{"compound": "GaN₅Y₄", "space_group": "R3̄m", "method": "DFT (r2SCAN)", "net spin moment [Bohr magnetons per atom]": 0.0}
{"compound": "Cs5GeO3(NH)(NH2)", "space_group": "C2/m", "method": "hybrid DFT (HSE06)", "computed band gap [eV]": 3.0}
{"compound": "As₁₄Cs₈FO₃V(100)", "space_group": "P1", "method": "r²SCAN+rVV10", "remark": "perhaps lowered by a distortion", "surface energy per unit area [J m⁻²]": 0.2}
{"compound": "B₂O₆OsRb", "space_group": "R3̄", "method": "DFT (r2SCAN)", "bulk modulus [GPa]": 62}
{"compound": "AlO₅W", "space_group": "P3̄", "method": "r²SCAN+rVV10", "volumetric mass density [g/cm^3]": 6.19, "energy above the convex hull of competing phases [meV atom⁻¹]": 77, "cohesive energy Ec [eV atom⁻¹]": 6.23}
{"compound": "AlO₆SbSi", "space_group": "P312", "method": "r²SCAN+rVV10", "computed minimum direct energy gap [eV]": 4.02}
{"compound": "OSeW", "space_group": "P312", "method": "r²SCAN+rVV10", "net spin moment [Bohr magnetons per atom]": 0.0}
{"compound": "La₃Ta₂Zr₅", "space_group": "Pmc2₁", "method": "DFT (r2SCAN)", "site magnetic moment (max.) [Bohr magnetons]": 0.15, "net magnetization [T]": 0.00, "magnitude of the spin polarization at the Fermi level [%]": 6}
{"compound": "Ca2CrH6", "space_group": "Fm-3m", "method": "DFT (r2SCAN)", "ΔHf [eV atom⁻¹]": -0.5}
{"compound": "AlBeCuN₄W", "space_group": "I4̄", "method": "hybrid DFT (HSE06)", "computed band gap [eV]": 2.9}
{"compound": "Mg₃O₄V", "space_group": "I4₁32", "method": "r²SCAN+U", "site magnetic moment (max.) [Bohr magnetons]": 2.19, "net magnetization [T]": 0.00, "FM stabilisation energy against the most favourable competing order [meV per magnetic atom]": -204}
{"compound": "CaMg5Bi3", "space_group": "C2/c", "method": "DFT (r2SCAN)", "net spin moment [Bohr magnetons per atom]": 0.0}